First-principles data

Compound & Symmetry & System & Method & Remark & Result \\
\hline
glassy InGaZnO4 & - & Ga atom (bonded to 4 O; 3.34 Å from the defect) at an O vacancy holding two H (charge 0; as two H on metals; the missing O was bonded to 2 In and 1 Zn; nearest metals In at 2.0 Å, In at 2.4 Å, Zn at 3.2 Å, Ga at 3.3 Å and Ga at 3.6 Å) & LAK on r²SCAN geometries & such values missed their lab check; a learned potential made the glass & quadrupole interaction constant C_Q of the ⁷¹Ga nucleus 23.5 MHz \\
gas-phase abstraction Ru(dmbd)(CO)3 + H → Ru(CH3C(CH2)C(CH2)CH2)(CO)3 + H2 & - & dmbd: 2,3-dimethylbutadiene & transition-state theory with Eckart tunneling on PBE0-D3(BJ)//ωB97X-D3(BJ) & not checked against measurements & log10 k at 100 °C (high-pressure limit, k in cm³ molecule⁻¹ s⁻¹) -13.5; log10 k at 200 °C (high-pressure limit, k in cm³ molecule⁻¹ s⁻¹) -13.0; log10 k at 300 °C (high-pressure limit, k in cm³ molecule⁻¹ s⁻¹) -12.6; log10 k at 400 °C (high-pressure limit, k in cm³ molecule⁻¹ s⁻¹) -12.3 \\
β-Si3N4(0001) with 6.0 NH2 and 6.0 NH per nm² & - & reaction N-HfCl3* + N2H4 → N-HfCl2(NHNH2)* + HCl (co-reactant's ligand exchange; following N-H* + HfCl4 → N-HfCl3* + HCl; the grafted Hf is bonded to one N and three NH2 of the surface), 1.50 nm² cell & HSE06-D3(BJ)//r²SCAN+rVV10 & r2SCAN+rVV10 missed its lab check on barriers; a higher saddle may lie on the way & transition-state energy relative to an intermediate 1.18 eV; ETS relative to separated reactants 0.50 eV; reverse activation barrier with an intermediate as starting state 1.10 eV; overall activation energy, largest rise from any state to a later one, with desorption included 1.70 eV \\
monoclinic HfO2 & P21/c & interstitial B, charge -2, spin 1/2, about C1 symmetry, nucleus: Hf with 7 O at 2.03 to 2.29 Å and 1 B at 2.55 Å, 2.55 Å from the atom with the most spin & HSE & hardly checked against measurements for such a metal; this charge is never the stable one; the orbital term is left out, and may be large; the isotropic part lacks core polarization & A_iso(¹⁷⁷Hf) -4.98 MHz; dipolar ¹⁷⁷Hf hyperfine coupling constant T (A∥ = a_iso + 2T) 4.12 MHz \\
pristine TiN(100) & - & RuO4 adsorbed on a full inhibitor layer of butylphosphonic acid (bound by BuPO3H2 → PC4H10O3* + ½ H2; 5.6 per nm²), less one molecule per cell,, lateral cell area: 1.78 nm² & transition-state theory on r²SCAN+rVV10 & not checked against measurements; its electronic state is in doubt; the adsorbed precursor is ionized, so this holds only at about one per cell; with estimated vibrations & Arrhenius desorption activation energy of the intact molecule at 250 °C 1.42 eV; log10 of the pre-exponential for desorption of the adsorbed molecule without reaction, in s⁻¹, at 250 °C 15.4; common logarithm of k_des in s⁻¹ for the molecularly adsorbed species leaving intact at 150 °C -1.5; common logarithm of k_des in s⁻¹ for the molecularly adsorbed species leaving intact at 250 °C 1.8; common logarithm of k_des in s⁻¹ for the molecularly adsorbed species leaving intact at 350 °C 3.9 \\
reaction Ru(hfac)2* + O* → Ru(CF3C(O)CC(CF3)O)(hfac)* + OH* on Ru(0001) & - & hfac: hexafluoroacetylacetonate & harmonic transition-state theory on RPBE//rev-vdW-DF2 & - & log₁₀(k1/s⁻¹), forward step, per site with θ = 1 for each adsorbed reactant, T = 200 °C -7.5; log₁₀(k1/s⁻¹), forward step, per site with θ = 1 for each adsorbed reactant, T = 300 °C -3.8; log₁₀(k1/s⁻¹), forward step, per site with θ = 1 for each adsorbed reactant, T = 400 °C -1.2; log10 of the reverse rate coefficient in s⁻¹ per surface site at 300 °C, for unit coverages of the reacting species -0.9 \\
copper & Fm-3m & (111) cleavage through a layer of interstitial B, B coverage 4.52 atoms nm⁻² or 1 per 4 primitive 1×1 cells, no net cell charge, cleavage through a 2.06 Å interlayer gap & r²SCAN & not checked against measurements & relaxed ΔW_sep per B atom (bulk-to-surface E_seg, negative if embrittling) -0.24 eV; relaxed (W_sep − W_sep,pure)/W_sep,pure -5.5 %; relaxed W_sep (total for the two surfaces) 2.97 J/m² \\
Si(001)-(2×1):H surface, apart from the reacting sites & - & reaction Si2H5* + H* → SiH2* + SiH4(g) (elimination from an adsorbed fragment; the group's SiH3 leaves with the other site's H) at neighbouring atoms of two dimers in one row (Si-Si2H5 and Si-H), 2.36 nm² slab cell & HSE06-D3(BJ)//r²SCAN+rVV10 with a CCSD(T) cluster correction & not checked against measurements & net reaction energy to the desorbed, separated products 1.30 eV; reaction energy to the adsorbed products, before desorption 1.01 eV; ΔE_des of the gaseous product 0.29 eV \\
gaseous Ru(EtCp)(dmpd)⁺ & - & doublet, cation of: (2,4-dimethylpentadienyl)(ethylcyclopentadienyl)ruthenium (DER) & ωB97X-D3(BJ) & - & shortest centre–ligand Ru–C bond distance 2.177 Å; largest Ru–C separation between centre and ligand 2.233 Å; EtCp-Ru-dmpd angle 164 degrees \\
CH3NC* + O* → CH2NC* + OH* on Ni(111) & - & - & r²SCAN+rVV10//rev-vdW-DF2 & not checked against measurements & reaction energy at infinite separation of the adsorbed species 0.48 eV \\
dissociation of adsorbed PH3 into adsorbed PH2 and H on the Ni/Si-terminated NiSi(111) surface & - & - & harmonic transition-state theory on optB88-vdW//rev-vdW-DF2 & the same calculation in rev-vdW-DF2 missed its lab check on barriers & log10 kf(200 °C) in s⁻¹ 9.1; log10 kf(300 °C) in s⁻¹ 9.7; log10 kf(400 °C) in s⁻¹ 10.1; log10 of the reverse rate coefficient in s⁻¹ per surface site at 300 °C, for unit coverages of the reacting species 2.4; log10 of the reactive sticking coefficient at 300 °C -0.3 \\
an extra Mg atom in hydrogenated amorphous silicon carbide (SiC:H) with 42% H & - & charge 0, mean over cells' lowest sites & DD-PBE0 on r²SCAN geometries & not checked against measurements; the glass is a bond-switching model & E_sol (ref. free Mg atom) -0.41 eV \\